Calculated properties

reaction Ru(MeCp)2* → Ru(cyclo[C(CH2)CHCHCHCH])(MeCp)* + H* on Ru(0001) precovered with 7.5 NH per nm², 1.59 nm² cell by rev-vdW-DF2 (remark: this method missed its lab check on clean surfaces' barriers; the layer has a lower arrangement that the search missed; any barrier to entering the layer is left out) => transition-state energy relative to the gas-phase reactant 0.04 eV
reaction Mo(CH2CHCH2)Cp(CO)2* → Mo(CH2CHCH)Cp(CO)2* + H* on Mo(110) precovered with 9.1 CO per nm², 1.75 nm² cell by optB88-vdW//rev-vdW-DF2 (remark: the same calculation in rev-vdW-DF2 missed its lab check on clean surfaces' barriers; any barrier to entering the layer is left out) => transition-state energy relative to the gas-phase reactant -2.22 eV
the reaction H2* → 2 H* on Ir(211) precovered with 2.2 (EtCp) per nm², 1.82 nm² cell by rev-vdW-DF2 (remark: this method missed its lab check on clean surfaces' barriers; any barrier to entering the layer is left out; the saddle is mainly another motion than the bond's breaking) => transition-state energy relative to the gas-phase reactant 0.00 eV